Computed values

reaction MoH2(Cp)* → MoH(Cp)* + H* on Si-terminated Mo5Si3(110) / harmonic transition-state theory on RPBE//rev-vdW-DF2 / decadic logarithm of the forward rate coefficient in s⁻¹ at 200 °C: 13.0 / decadic logarithm of the forward rate coefficient in s⁻¹ at 300 °C: 13.0 / decadic logarithm of the forward rate coefficient in s⁻¹ at 400 °C: 13.0 / log10 of the reverse rate coefficient in s⁻¹ per surface site at 300 °C, for unit coverages of the reacting species: 10.2
a-InGaZnO (In:Ga:Zn = 1:1:2), O atom (bonded to 1 In, 1 Ga and 2 Zn; 2.99 Å from the defect) at an O vacancy holding one H (charge -1; as H on metal; the missing O was bonded to 2 In and 2 Zn; nearest metals Zn at 1.9 Å, In at 2.1 Å, Zn at 2.7 Å, In at 3.0 Å and Ga at 3.2 Å) / HSE06 on r2SCAN geometries (remark: such values missed their lab check; a learned potential made the glass; metals trap two of the electrons, and in HSE06 such forms are almost never as stable as charge +1) / ¹⁷O quadrupole coupling C_Q (eQV_zz/h): 2.19 MHz
SrO:Be (rock salt, 4 Be_Sr in 16 f.u.), single quasirandom supercell with P1 symmetry at zero stress, pseudocubic axes a, b, c from shortest to longest / PBEsol on r2SCAN+rVV10 geometries (remark: this method missed its lab check) / ion-clamped dielectric constant in the a direction: 3.49 / high-frequency relative permittivity ε∞ in the b direction: 3.56 / high-frequency dielectric constant along c: 3.49
bare MgO(100), ordered monolayer of the amine C4H11N (R-NH2 → RNH2*, R = butyl) / r2SCAN+rVV10 on rev-vdW-DF2 geometries (remark: this kind of calculation missed its lab check) / grafting density giving the lowest per-molecule energy (of 3.25, 3.79 and 4.55): 3.25 molecules/nm²
ZrSi2 (zirconium disilicide) (space group Cmcm), C49 structure, axes c < a < b, in shear on (010) along [100], other stresses relaxed / r2SCAN / strain normal to the shear plane at 1.4% shear strain: 0.0 % / strain normal to the shear plane at 3.5% shear strain: 0.2 % / strain normal to the shear plane at 7% shear strain: 0.7 % / strain normal to the shear plane at 10.5% shear strain: 1.5 % / strain normal to the shear plane at 14% shear strain: 2.7 % / strain normal to the shear plane at 17.5% shear strain: 4.4 %
baddeleyite (zirconium(IV) oxide), Sr on the Zr site, N↑ − N↓ equivalent to 1 μB at q = +1 and 0 μB at q = 0 / HSE06 (remark: the same atoms are lower as another defect) / mass-weighted atomic displacement between the relaxed +1 and 0 charge states: 3.30 amu^½ Å / maximum displacement of any atom between the q = +1 and q = 0 geometries: 0.31 Å
In-Zn-O in the amorphous phase (In:Zn at. ratio 2:1), In atom (bonded to 6 O; 3.95 Å from the defect) at an O vacancy holding one H (charge +1; as H on metal; the missing O was bonded to 3 In; nearest metals In at 2.0 Å, In at 2.3 Å, In at 2.4 Å, In at 3.1 Å and In at 3.2 Å) / LAK on r2SCAN geometries (remark: such values missed their lab check, which had only other elements; a learned potential made the glass; the structure isn't a minimum in HSE06) / ¹¹⁵In C_Q: -156 MHz
gas-phase formation of WH2Cl3 and SiH3Cl from WHCl4 and SiH4 via ligand exchange / PW6B95-D3(BJ)//ωB97X-D3(BJ) (remark: not checked against measurements; a structure keeps a stray imaginary mode; strong spin-orbit coupling is left out) / enthalpy change from reactants to products at 298 K: -3.9 kJ/mol
rutile GeO2 (space group P42/mnm), Ru on Ge's site, charge 0, spin 1, about D2h symmetry, nucleus: O with 2 Ge at 1.86 to 1.90 Å and 1 Ru at 1.95 Å, 1.95 Å from the atom with the most spin, mean of 4 alike / HSE06 / Np↑ − Np↓ in the atom's PAW sphere: 0.057 electrons
zinc-blende indium monophosphide (space group F-43m), complex formed by H at an interstitial site and Mg on the In site, charge 0, atom: P with 1 Mg at 2.45 Å and 3 In at 2.54 to 2.55 Å, 2.4 Å from the defect / r2SCAN ΔSCF (remark: such values missed their lab check, which had only other elements; one k-point can split like atoms by about 0.3 eV) / P 2p core-level binding energy shift from the defect-free crystal: -0.29 eV / initial-state contribution to the P 2p core-level shift relative to the perfect crystal: -0.40 eV / screening contribution to the P 2p binding-energy shift with respect to the pristine crystal: 0.11 eV
TaP (tantalum monophosphide) (space group I4_1md), freestanding 1.14 nm (001) film, asymmetric slab of 8 atomic layers, ordered H adlayer (9 atoms/nm²) on the Ta-terminated top surface, 300 K, transport along the lower-conductivity in-plane <100> direction / RPBE on rescaled r2SCAN geometries (remark: not checked against measurements) / width-normalised ballistic conductance for a chemical potential shift of -0.2 eV: 4.78 G₀/nm / width-normalised ballistic conductance for a chemical potential shift of -0.1 eV: 4.63 G₀/nm / width-normalised ballistic conductance for a chemical potential shift of +0.1 eV: 3.67 G₀/nm / width-normalised ballistic conductance for a chemical potential shift of +0.2 eV: 2.46 G₀/nm
amorphous In-Zn oxide (In:Zn = 1:2), Zn atom (bonded to 4 O; 3.05 Å from the defect) at an O vacancy holding one H (charge -1; as H on metal; the missing O was bonded to 2 In and 2 Zn; nearest metals In at 1.9 Å, Zn at 2.1 Å, Zn at 2.1 Å, In at 2.2 Å and Zn at 3.5 Å) / r2SCAN (remark: such values missed their lab check; a learned potential made the glass; it may ionize in a larger cell; metals trap two of the electrons, and in HSE06 such forms are almost never as stable as charge +1) / C_Q (e²qQ/h) of ⁶⁷Zn: 24.6 MHz / ηQ: 0.60